Simulation summary

- amorphous In-Ga-Zn-O (In:Ga:Zn = 5:1:6), O atom (neighbours Zn at 1.95 Å (which has 4 O), Zn at 1.97 Å (4 O), Zn at 1.97 Å (4 O), Zn at 2.13 Å (4 O); 2.77 Å from the defect) at interstitial H (charge -1; as H on metal; nearest metals Zn at 1.7 Å, Zn at 1.8 Å, Zn at 2.9 Å, Zn at 2.9 Å and In at 3.1 Å): LAK on r²SCAN geometries (remark: such values missed their lab check; a learned potential made the glass; usually not the lowest form at this charge; the sign means little, as η is near 1) quadrupole coupling C_Q of ¹⁷O -2.51 MHz, field-gradient asymmetry η 0.85
- adsorbate-free Ir(111) surface, ordered monolayer of the thiol C6H5F9S (R-SH → RS* + ½ H2, R = 1H,1H,2H,2H-perfluorohexyl), surface density 2.62 molecules per nm², 1 in each cell: rev-vdW-DF2 (remark: this kind of calculation missed its lab check; such tilts were far too large) tilt of the tails from the surface normal 52 degrees
- zircon (ZrSiO4), Mo_Zr: hybrid DFT (HSE06) (remark: less sure for a partly filled d or f shell; the host's gap may be too narrow) transition level above valence band (+2/+1) 1.60 eV, transition level below conduction band (+2/+1) 4.86 eV, transition level above valence band (+1/0) 2.91 eV, transition level below conduction band (+1/0) 3.54 eV, transition level above valence band (0/-1) 4.22 eV, transition level below conduction band (0/-1) 2.24 eV
- InGaZnO4 (amorphous, quench rate = 3 K/ps), O atom (bonded to 1 In, 1 Ga and 1 Zn; 3.08 Å from the defect) at an O vacancy (charge +2; the missing O was bonded to 2 In and 1 Ga; nearest metals Ga at 2.3 Å, In at 2.5 Å, Zn at 2.6 Å, In at 2.9 Å and Zn at 3.2 Å): DFT (r2SCAN) (remark: not checked against measurements; a learned potential made the glass; includes a lasting rearrangement of the glass; without the cell's charged background, about 0.2 eV higher per unit of positive charge; with the core hole its sign may differ) initial-state O 1s binding-energy shift (relative to its element's mean in the defect-free film) -0.04 eV, initial-state O 1s binding-energy shift (relative to the same atom without the defect) -0.31 eV
- BeO with 25% cation-site Mg doping in the layered-hexagonal (h-BN-type) phase, layers held planar, σ = 0, single SQS configuration, Be36Mg12O48: r²SCAN+rVV10 (remark: not checked against measurements) energy relative to the wurtzite phase 238.3 meV per formula unit
- reaction Hf(CH3)2Cp2* + H* → Hf(CH3)Cp2* + CH4* on Hf/N-terminated HfN(100): optB88-vdW//rev-vdW-DF2 (remark: this method puts whole depositions too far uphill; an adsorbed state has a lower form, perhaps behind a barrier) reaction energy (each species adsorbed separately) -0.47 eV
- β-Ga2O3 in C2/m, Be on Ga's site next to Ca on Ga's site, charge 0, on the Ga site with 4 O at 1.84 to 1.87 Å and the Ga site with 6 O at 1.94 to 2.08 Å: DFT (r2SCAN) Bader charge of Ga (one atom 3.1 Å from the defect's centre) 1.98 e, Bader charge of O (mean over 2 atoms 3.3 Å from the defect's centre) -1.33 e, Bader charge of O (one atom 4.0 Å from the defect's centre) -1.31 e, Bader charge of Ga (one atom 4.0 Å from the defect's centre) 1.92 e, Bader charge of Ga (one atom 4.2 Å from the defect's centre) 2.00 e, Bader charge of O (one atom 4.3 Å from the defect's centre) -1.30 e
- rutile TiO2 in P42/mnm, Mo on Ti's site, charge 0, spin 1, about C2h symmetry, nucleus: Ti with 6 O at 1.89 to 2.00 Å, 2.97 Å from the atom with the most spin, mean of 2 alike: hybrid DFT (HSE06) (remark: not checked against measurements) quadrupole coupling eQVzz/h of ⁴⁷Ti 17.5 MHz, field-gradient asymmetry η 0.89